Computed values

r2SCAN+rVV10//rev-vdW-DF2 predicts that CH2CO(a) → CH2C(a) + O(a) on the Mo(321) facet (remark: the same calculation in rev-vdW-DF2 missed its lab check) has a forward activation barrier from the adsorbed reactant of 0.38 eV and an apparent activation energy relative to the gas-phase reactant of -2.93 eV.
RPBE//rev-vdW-DF2 gives the reaction CH3C(CH)CHC(CH2)CH2* → CH3C(C)CHC(CH2)CH2* + H* on Ru(10-15) a forward activation barrier from the adsorbed reactant of 0.61 eV.
RPBE//rev-vdW-DF2 gives the reaction Rh(acac)(CO)2* → Rh(CO)2* + acac* on Rh(111) precovered with 5.1 H per nm² (1.57 nm² cell, acac: acetylacetonate) (remark: DFT didn't follow the whole path) a forward activation barrier from the adsorbed reactant of 1.10 eV, an apparent activation energy relative to the gas-phase reactant of 0.43 eV and a transition-state energy relative to that on the clean surface, both referenced to the gas phase of 0.20 eV.